Calculated properties

When tetragonal MnTbSi in P4/nmm is calculated with r2SCAN, the D_calc is 6.91 g/cm3, the energy relative to the most stable decomposition products is -14 meV per atom and the N(EF) is 0.41 per eV per atom. When holmium orthoferrite (HoFeO3) is calculated with r2SCAN, the D_calc is 8.05 g/cm3 and the energy relative to the most stable decomposition products is -4 meV per atom. Experimentally, it has a density of 7.96 g/cm³ (orthorhombic perovskite). When monoclinic ZnMg2S3 in Cc is calculated with r2SCAN, the D_calc is 2.69 g/cm3, the energy relative to the most stable decomposition products is 31 meV per atom and the cohesive energy of the solid is 3.71 eV atom⁻¹. We ran r2SCAN on La3Cu2 in R-3 and found that its D_calc is 6.60 g/cm3, its energy relative to the most stable decomposition products is 50 meV per atom, its cohesive energy of the solid is 4.00 eV atom⁻¹ and its N(EF) is 1.02 per eV per atom.